{"formula": "bond scission in a free SiCl2(NH2)2 molecule to form SiCl2(NH2) and NH2", "xc": "r²SCAN-D4//ωB97X-D3(BJ)", "remark": "not checked against measurements", "bond dissociation energy at 0 K [eV]": 4.44}
{"formula": "gas-phase reaction MgCl(NMe2) → MgCl + NMe2", "xc": "ωB97M-V//PBE0-D3(BJ)", "remark": "not checked against measurements", "enthalpy of bond dissociation at 298 K [kJ mol⁻¹]": 281.0, "ΔrG (298 K, 1 bar) [kJ mol⁻¹]": 233, "ΔrG (500 K, 1 bar) [kJ mol⁻¹]": 200, "ΔrG (700 K, 1 bar) [kJ mol⁻¹]": 167}
{"formula": "N dopant at the O site of amorphous In-Zn-O with cation ratio In:Zn = 5:1", "case": "at the oxygen site bound to zinc at 1.87 and 1.91 Å and to indium at 2.03 Å before defect formation", "xc": "r2SCAN meta-GGA", "remark": "a learned potential made the glass; not checked against measurements, and a related check on crystals missed; the RPA puts such levels lower in energy; one site in one model; in a larger cell the conduction band may take its electrons", "(+/−) level's depth below the conduction band minimum [eV]": -0.08}
{"formula": "double-layer HfSe2 with a 180° interlayer rotation and atomic planes stacked AbC CbA from bottom to top", "case": "ε_biaxial = +4%, registry given bottom first, anions in caps", "xc": "r²SCAN+rVV10", "remark": "not checked against measurements", "E − E(AbC AcB) [meV per unit cell]": 70.47, "interlayer distance between facing atomic planes [Å]": 3.769}
{"formula": "otherwise H-covered 4H-SiC(000-1)", "case": "reaction SiH3* + H* → SiH2* + H2(g) (elimination from an adsorbed fragment; the group's H leaves with the other site's H) at two neighbouring top atoms (C-SiH3 and C-H), 0.98 nm² cell", "xc": "transition-state theory on HSE06-D3(BJ)//r²SCAN+rVV10 with a ωB97M-V cluster correction", "remark": "not checked against measurements", "common logarithm of the barrier-crossing rate coefficient in s⁻¹ at 1100 °C": -1.1, "common logarithm of the barrier-crossing rate coefficient in s⁻¹ at 1350 °C": 1.1, "common logarithm of the barrier-crossing rate coefficient in s⁻¹ at 1600 °C": 2.7}
{"formula": "wurtzite GaN with 4.17% Mg and 4.17% Si on the cation sublattice", "case": "zero external stress, random alloy modelled by one Ga44Mg2Si2N48 SQS", "xc": "r²SCAN+rVV10", "volume per cation site [Å3]": 22.51, "c/a ratio": 1.628, "ū (cell-averaged internal parameter)": 0.3769}
{"formula": "Ru(CF3C(O)CC(CF3)O)(hfac)(CO)2 adsorbed on Ru(0001)", "case": "hfac: hexafluoroacetylacetonate", "xc": "RPBE//rev-vdW-DF2", "remark": "the same calculation in rev-vdW-DF2 missed its lab check", "formation energy relative to Ru(s), CH4(g), H2O(g), HF(g) and H2(g) [eV]": 27.57}
{"formula": "a-InGaZnO (In:Ga:Zn = 2:1:2)", "case": "O atom (bonded to 1 Ga and 3 Zn; 2.70 Å from the defect) at an O vacancy (charge 0; the missing O was bonded to 1 In and 2 Ga; nearest metals Ga at 1.6 Å, Ga at 1.6 Å, In at 2.7 Å, Ga at 3.2 Å and Zn at 3.3 Å)", "xc": "HSE06 on r²SCAN geometries", "remark": "such values missed their lab check; a learned potential made the glass; the sign means little, as η is near 1", "¹⁷O quadrupolar coupling constant C_Q [MHz]": -1.80}
{"formula": "N–O bond scission of NO* to N* + O* over the Si termination of Mo3Si(110)", "xc": "harmonic transition-state theory on rev-vdW-DF2", "remark": "this method missed its lab check on barriers; the saddle has no imaginary mode on a rigid slab", "log10 of the forward rate constant in s⁻¹ at 200 °C": 9.4, "log10 of the forward rate constant in s⁻¹ at 300 °C": 9.8, "log10 of the forward rate constant in s⁻¹ at 400 °C": 10.1, "log10 of the backward rate constant in site⁻¹ s⁻¹ at 300 °C and unit coverages": -7.5}
{"formula": "reaction ZnH(SH)(g) + e⁻ → ZnH⁺(g) + SH⁻(g) + e⁻", "xc": "CCSD(T)//ωB97X-D3(BJ)", "remark": "not checked against measurements", "thermodynamic threshold energy at 0 K [eV]": 9.31}
{"formula": "bare CoSi2(111), ending in a Si-Co-Si trilayer", "case": "C atom (bonded to 2 H, C and Al; one of 2 alike) of intact adsorbed AlEt3, coverage 0.91 per nm²", "xc": "PBEsol ΔSCF on r²SCAN+rVV10 geometries", "remark": "not checked against measurements; at best metastable, as a reacted form is lower", "core-level C 1s binding-energy shift (relative to C bonded to 2 H, C and Al in gaseous AlEt3, after adding the adsorbate-free surface's work function) [eV]": -1.26}
{"formula": "a free-standing (111) film of 5 cation layers cut from monoclinic (P21/c) ZrO2", "case": "with 4 × (O added as a peroxide) on each face per 49 Å² cell", "xc": "r²SCAN+rVV10", "remark": "not checked against measurements; the k-mesh can miss a band edge", "average ionization potential of the two surfaces [eV]": 7.23, "E_vac − E_CBM averaged over both faces [eV]": 4.23, "theoretical band gap Eg (counting any surface states) [eV]": 3.0}